Simulation summary

We ran hybrid DFT (HSE06) on bismuth replacing cadmium (site 3 of 3) in magnesium cadmium telluride (MgCd5Te6) (P2) (1 out of 10) and found that its computed widest gap near the Fermi level is 1.274 eV and its computed gap between filled and empty levels is 0.000 eV.